Q: What does r²SCAN give for the Pt$_{Co}$ defect in UCo [I2$_{1}$3] (sublattice concentration 1/16)?
A: The lattice constant a is 6.293 Å, the mean distance from the doped site to its 11 nearest neighbours is 2.828 Å and the change in volume per atom is 1.546 %.

Task: estimate the MACE-MPA-0 (machine-learned potential) result for Ti3MoSi4 [Cmc21].
Answer: formation energy -0.65 eV per atom